Calculations on CdNi3XeO8 (R-3m) with r2SCAN+U yield a calculated least direct gap of 1.18 eV.

Calculations on Cs2PbSn (C2/c) with DFT-HSE06 yield a calculated least direct gap of 1.46 eV.

With DFT-HSE06, we obtain for SrScAlTiO6 (P21) a calculated least direct gap of 4.87 eV.

Calculations on Cu2O3 (R-3c) with DFT-r2SCAN yield a calculated least direct gap of 0.72 eV.

With DFT-HSE06, we obtain for InAlTe2 (R3m) a calculated least direct gap of 1.61 eV.

With r2SCAN+rVV10, we obtain for CuZrSbO5 (P21/c) a calculated least direct gap of 0.44 eV.

Calculations on CoCO3F (P-1) with r2SCAN+U+rVV10 yield a calculated least direct gap of 1.86 eV.

Calculations on RhNb3O10 (Pm) with DFT-r2SCAN yield a calculated least direct gap of 0.28 eV and a calculated band gap with spin-orbit coupling of 0.22 eV.

With r2SCAN+rVV10, we obtain for LaYHfSe5 (Pmc21) a calculated least direct gap of 0.26 eV.

With HSEsol, we obtain for PdTiO4 (Cmmm) a calculated least direct gap of 1.28 eV, a calculated band gap with spin-orbit coupling of 1.30 eV, a density of 5.97 g/cm³ and an energy above competing phases of 56 meV/atom.

With r2SCAN+rVV10, we obtain for S4O4 (Immm) a calculated least direct gap of 1.65 eV.

With DFT-HSE06, we obtain for Ni6CoMn8O23F (P1) a calculated least direct gap of 2.66 eV and an energy above competing phases of 48 meV/atom.

With DFT-HSE06, we obtain for CdBr2Cl3 (P1) a calculated least direct gap of 2.34 eV and a calculated band gap with spin-orbit coupling of 2.31 eV.

With r2SCAN+rVV10, we obtain for ZnSnSiO5 (Pnma) a calculated least direct gap of 3.44 eV.

Calculations on LiBe2AlO4 (I-4) with DFT-HSE06 yield a calculated least direct gap of 7.78 eV.

Calculations on Na2RaSiO4 (I-42m) with DFT-HSE06 yield a calculated least direct gap of 5.23 eV.

With DFT-HSE06, we obtain for MgCdZn2O4 (I-42m) a calculated least direct gap of 2.48 eV and a calculated band gap with spin-orbit coupling of 2.48 eV.

With DFT-HSE06, we obtain for Li3CaCuTe3 (P21/m) a calculated least direct gap of 2.61 eV.

Calculations on MoBe2C2 (P63/mmc) with r2SCANh yield a calculated least direct gap of 0.22 eV, a density of 5.73 g/cm³ and an energy above competing phases of 5 meV/atom.

Calculations on CaZnSnN2 (P21/m) with DFT-r2SCAN yield a calculated least direct gap of 1.38 eV.

Calculations on tP4-B2CO with DFT-HSE06 yield a calculated least direct gap of 3.77 eV.

With DFT-HSE06, we obtain for NiO(OH) (Cm) a calculated least direct gap of 2.21 eV.

With DFT-r2SCAN, we obtain for Mg3ZrO5 (Cmcm) a calculated least direct gap of 3.55 eV.

With r2SCAN+U, we obtain for HoCrO4 (I41/amd) (remark: 4f levels left out) a calculated least direct gap of 0.62 eV.

With DFT-HSE06, we obtain for Lu5B9O21 (P2/c) a calculated least direct gap of 6.74 eV.

Measurements on BiPO4 (phase not stated) find an optical gap of 4.2 eV (Tauc-type extrapolation, hydrothermal powder, UV-Vis diffuse reflectance). Calculations on BiPO4 (Cmcm) with DFT-HSE06 yield a calculated least direct gap of 3.64 eV and a calculated band gap with spin-orbit coupling of 2.88 eV.

With r2SCAN+rVV10, we obtain for Mg2Sc2Se5 (P-3m1) a calculated least direct gap of 2.51 eV.

Calculations on ScOsO4 (P21/c) with DFT-HSE06 yield a calculated least direct gap of 2.23 eV.

With r2SCANh, we obtain for AlVO3 (R3c) a calculated least direct gap of 2.13 eV, a density of 4.52 g/cm³ and an energy above competing phases of 43 meV/atom.

With r2SCAN+rVV10, we obtain for ZrTa2O7 (Ima2) a calculated least direct gap of 3.51 eV.

With DFT-HSE06, we obtain for CdZn2TeSe2 (Cc) a calculated least direct gap of 2.03 eV.

With DFT-r2SCAN, we obtain for Ca3PtAs2 (Pnma) a calculated least direct gap of 0.15 eV.